crystal, system, functional, remark, transition-state energy (relative to the separated reactants) [eV], activation barrier (from the adsorbed state) [eV], "shift of the transition-state energy by the inhibitor (inhibited less uninhibited surface, each at its best site) [eV]"
amorphous SiO2 with 4.1 OH per nm², "reaction Ru(tmm)(CO)3 → Ru(tmm)(CO)2* + CO (Ru(tmm)(CO)3 = tricarbonyl(trimethylenemethane)ruthenium) at a full inhibitor layer of butanoic acid (bound by nPrCOOH + OH* → C4H7O2* + H2O; 3.4 per nm²), 1.45 nm² cell", optB88-vdW//r²SCAN+rVV10, not checked against measurements; an unconfirmed saddle; one patch of a glass that a learned potential made; the slab has a lower form, 1.00, 1.94, 0.30